DFT results

Calculations on Mn2AsSb in P-6m2 with DFT (PBEsol) yield a density of states within about 0.2 eV of the Fermi energy of 0.644 states/eV per atom, an average electron speed at the Fermi level of 3.247 10⁵ m/s, a spin polarization near the Fermi level of -28.04 % and a maximum atom-resolved spin moment of 2.769 μB.

Calculations on a (0001)-oriented MnPt<sub>3</sub> surface in P6<sub>3</sub>/mmc (film thickness 9.0 Å) with DFT (PBEsol) yield a total magnetic moment per atom of 1.0 μB per atom.

With DFT-LDA, we obtain for a (010)-oriented Ba<sub>4</sub>SrAu surface in P2<sub>1</sub>/m (film thickness 12.5 Å) an electron work function of 0.9 eV.

Calculations on an oxygen-on-fluorine substitution (OF) (site 1 of 3) in copper silicofluoride in P-1 (16.7% O doping) with WC (remark: doubtful) yield a calculated largest E<sub>g</sub> near the Fermi energy of 4.332 eV.

With r2SCAN+SOC, we obtain for the (101) surface of Zr4RuRh in P4/mmm (12.5 Å film) an electron work function of 3.0 eV.

With r2SCAN meta-GGA, we obtain for ThOHCl in R-3m a hole eff. mass (directional harmonic avg.) of 0.938 m_e.

With BEEF-vdW, we obtain for a (001)-oriented Co<sub>8</sub>Cu surface in I4/mmm (film thickness 7.0 Å) an electron work function of 4.7 eV.

Calculations on an iodine-on-sulfur substitution (IS) (site 1 of 2) in Pt<sub>2</sub>SSe<sub>2</sub>Te in Cm (1 of 6 replaced) with rVV10 yield a density of states within about 0.4 eV of the Fermi energy of 0.337 states/eV per atom.

With HSE06 hybrid DFT, we obtain for a (010)-oriented RbKSe<sub>5</sub> surface in Cm (film thickness 8.4 Å) a calculated bandgap energy of 1.8 eV.

Calculations on rutile-type iridium(IV) oxide with DFT-LDA yield a density of states within about 0.2 eV of the Fermi energy of 0.471 states/eV per atom.

Calculations on GaAlB2P4 in Cm with optB88-vdW yield an electron band mass of 0.38 m_e.

Calculations on a neutral phosphorus-site vacancy (VP) (site 2 of 3) in In<sub>7</sub>NP<sub>6</sub> in Imm2 (pure-element reservoirs, 28-atom supercell) with r2SCAN meta-GGA yield a ΔE<sub>f</sub> of 2.5 eV.

With DFT (PBEsol), we obtain for the (010) surface of BeZnS2 in Pmn21 (21.7 Å film) an E<sub>surf</sub> of 0.6 J/m^2.

With HSE06 hybrid DFT, we obtain for an ultrathin sheet of NbW<sub>4</sub>S<sub>8</sub>Se<sub>2</sub> in Cm (1-layer-thick film) a density of states within about 0.2 eV of the Fermi energy of 0.172 states/eV per atom.

Calculations on a (10-11)-oriented Y<sub>2</sub>Pd<sub>6</sub>B surface in R-3m (film thickness 9.7 Å) with mBEEF yield an electron work function of 4.5 eV.

Calculations on Li3SmBi2 in P-3m1 with PBEsol+SOC yield a density of states within about 0.2 eV of the Fermi energy of 1.798 states/eV per atom, a maximum atom-resolved spin moment of 5.379 μB and a maximum absolute m<sub>orb</sub> over all atomic sites of 2.118 μB.